DFT results

formula & symmetry & system & method & remark & result & expt. \\
\hline
cubic HfIr$_{3}$ & Pm$\bar{3}$m & - & DFT (r2SCAN) & doubtful & mass per unit volume 20.47 g/cm³ & - \\
cubic TaPt$_{3}$ & Pm$\bar{3}$m & -2% equibiaxial strain in (110) & DFT (r2SCAN) & - & mass per unit volume 20.39 g/cm³; mean nearest-neighbour distance 2.754 Å; d$_{min}$(Ta–first shell) 2.754 Å; maximum first-shell Ta–neighbour separation r$_{max}$ 2.908 Å; ε$_{zz}$ (z normal to the (110) plane) 3.480 % & - \\
orthorhombic Sr$_{2}$Al$_{2}$O$_{5}$ & Immm & - & DFT (PBEsol) & - & mass per unit volume 2.903 g/cm³; mean nearest-neighbour distance 1.873 Å; lattice constant a 3.697 Å; b-axis lattice constant 6.011 Å; unit-cell parameter c 15.92 Å; mean Al-site bond distance (CN = 3) 1.699 Å & - \\
orthorhombic ordered InSbSe$_{1.5}$Te$_{1.5}$ & Imm2 & - & DFT (r2SCAN) & - & mass per unit volume 6.323 g/cm³; mean nearest-neighbour distance 2.903 Å; lattice constant a 4.222 Å; b-axis lattice constant 6.335 Å; unit-cell parameter c 21.46 Å; mean In-site bond distance (CN = 6) 3.063 Å & - \\
monoclinic Ag$_{2}$CdPbO$_{4}$ & P2/m & - & DFT (r2SCAN) & - & mass per unit volume 8.838 g/cm³; mean nearest-neighbour distance 2.280 Å; lattice constant a 5.886 Å; b-axis lattice constant 3.323 Å; unit-cell parameter c 6.304 Å; β (conventional cell) 114.1 degrees & - \\
tetragonal MoNi$_{2}$Ag & P4/mmm & - & DFT (r2SCAN) & - & mass per unit volume 9.971 g/cm³; mean nearest-neighbour distance 2.614 Å; lattice constant a 2.687 Å; unit-cell parameter c 7.408 Å; mean Ag-site bond distance (CN = 12) 2.709 Å & - \\
monoclinic ordered Hf$_{0.5}$Ti$_{0.5}$O$_{2}$ & Pm & - & DFT (PBEsol) & - & mass per unit volume 7.901 g/cm³; mean nearest-neighbour distance 2.000 Å; lattice constant a 3.739 Å; b-axis lattice constant 3.268 Å; unit-cell parameter c 4.995 Å; β (conventional cell) 90.02 degrees & Hf0.5Ti0.5O2 (Pbcn): density 7.21 g/cm³ \\
tetragonal WTaPd$_{4}$ & P4/mmm & - & DFT (r2SCAN) & - & mass per unit volume 14.18 g/cm³; mean nearest-neighbour distance 2.762 Å; lattice constant a 2.796 Å; unit-cell parameter c 11.85 Å; mean Ta-site bond distance (CN = 12) 2.787 Å & - \\
monoclinic YNaSn$_{2}$S$_{4}$ & P2/m & - & DFT (r2SCAN) & - & mass per unit volume 4.198 g/cm³; mean nearest-neighbour distance 2.806 Å; lattice constant a 6.942 Å; b-axis lattice constant 4.039 Å; unit-cell parameter c 7.098 Å; β (conventional cell) 108.4 degrees & - \\
tetragonal CdScPdNi & P4/nmm & - & DFT (r2SCAN) & - & mass per unit volume 8.184 g/cm³; mean nearest-neighbour distance 2.769 Å & - \\
cubic Ag$_{9}$NTe$_{3}$ & Pm$\bar{3}$m & - & DFT (PBEsol) & - & mass per unit volume 8.710 g/cm³; mean nearest-neighbour distance 2.590 Å; lattice constant a 6.389 Å; first-shell ⟨d⟩ at the Ag site 2.883 Å & - \\
orthorhombic CoPdAs & Pnma & - & DFT (r2SCAN) & - & mass per unit volume 9.874 g/cm³; mean nearest-neighbour distance 2.367 Å; lattice constant a 6.500 Å; b-axis lattice constant 3.647 Å; unit-cell parameter c 6.818 Å; shortest Pd nearest-neighbor distance 2.539 Å & - \\
tetragonal Nb$_{6}$Al$_{2}$C & I4/mmm & - & DFT (PBEsol) & - & mass per unit volume 7.139 g/cm³; mean nearest-neighbour distance 2.300 Å; lattice constant a 6.252 Å; unit-cell parameter c 7.418 Å; first-shell ⟨d⟩ at the Nb site 2.141 Å & - \\
tetragonal MnFeIr$_{2}$Co$_{2}$Pb$_{2}$ & P$\bar{4}$m2 & - & DFT (r2SCAN) & - & mass per unit volume 13.73 g/cm³; mean nearest-neighbour distance 2.708 Å; lattice constant a 4.443 Å; unit-cell parameter c 6.292 Å; mean Pb-site bond distance (CN = 8) 2.722 Å & - \\
tetragonal NbMoGa$_{6}$ & P4/mmm & - & DFT (r2SCAN) & - & mass per unit volume 8.209 g/cm³; mean nearest-neighbour distance 2.678 Å; lattice constant a 3.788 Å; unit-cell parameter c 8.560 Å; mean Ga-site bond distance (CN = 12) 2.798 Å & - \\
MnFe2Pt2Co5 & P4/mmm & - & DFT (r2SCAN) & - & mass per unit volume 11.46 g/cm³; mean nearest-neighbour distance 2.490 Å; lattice constant a 2.842 Å; unit-cell parameter c 15.28 Å; mean Co-site bond distance (CN = 12) 2.627 Å & - \\
Sc2NbVO8 & I-4m2 & - & hybrid DFT (HSE06) & - & mass per unit volume 4.057 g/cm³; mean nearest-neighbour distance 1.822 Å; lattice constant a 6.833 Å; unit-cell parameter c 6.343 Å; mean Sc-site bond distance (CN = 8) 2.279 Å & - \\
cubic NaCaCoH$_{6}$ & F$\bar{4}$3m & - & hybrid DFT (HSE06) & - & mass per unit volume 2.523 g/cm³; mean nearest-neighbour distance 1.742 Å; lattice constant a 6.959 Å; mean Ca-site bond distance (CN = 12) 2.469 Å & - \\
monoclinic Pb$_{4}$CdTe$_{5}$ & C2/m & - & hybrid DFT (HSE06) & - & mass per unit volume 7.901 g/cm³; mean nearest-neighbour distance 3.159 Å; lattice constant a 15.06 Å; b-axis lattice constant 4.543 Å; unit-cell parameter c 11.12 Å; β (conventional cell) 119.2 degrees & - \\
hexagonal As$_{3}$Se$_{3}$O & P6$_{3}$/m & - & DFT (r2SCAN) & - & mass per unit volume 5.082 g/cm³; mean nearest-neighbour distance 2.160 Å; lattice constant a 7.989 Å; unit-cell parameter c 5.647 Å; first-shell ⟨d⟩ at the As site 1.961 Å & - \\
HfNb3C3Si & R3m & - & DFT (r2SCAN) & - & mass per unit volume 8.298 g/cm³; mean nearest-neighbour distance 2.284 Å; lattice constant a 3.171 Å; unit-cell parameter c 35.95 Å; first-shell ⟨d⟩ at the Nb site 2.214 Å & - \\
trigonal NbSSe & P3m1 & - & r2SCAN+D3(BJ) & - & mass per unit volume 5.458 g/cm³; mean nearest-neighbour distance 2.526 Å; lattice constant a 3.392 Å; unit-cell parameter c 18.68 Å; mean Nb-site bond distance (CN = 6) 2.534 Å & - \\
monoclinic ordered Hg$_{0.6}$Zn$_{0.4}$Te & Cm & - & hybrid DFT (HSE06) & - & mass per unit volume 6.971 g/cm³; mean nearest-neighbour distance 2.716 Å; lattice constant a 14.98 Å; b-axis lattice constant 4.516 Å; unit-cell parameter c 11.07 Å; β (conventional cell) 119.4 degrees & - \\
rhombohedral Cr$_{3}$Ru$_{4}$Zn & R$\bar{3}$m & - & DFT (PBEsol) & - & mass per unit volume 10.19 g/cm³; mean nearest-neighbour distance 2.514 Å; lattice constant a 4.162 Å; unit-cell parameter c 20.39 Å; first-shell ⟨d⟩ at the Cr site 2.675 Å & - \\